## PtRh4Ta5 (space group P4/mmm, no. 123), (101) slab, 5.6 Å film
HSE results
density of states within about 0.2 eV of the Fermi energy: 0.738 states/eV per atom